First-principles data

| formula | symmetry | theory | theoretical smallest direct gap [eV] |
|---|---|---|---|
| Sn4S2SeTe | Pm | LDA | 0.550 |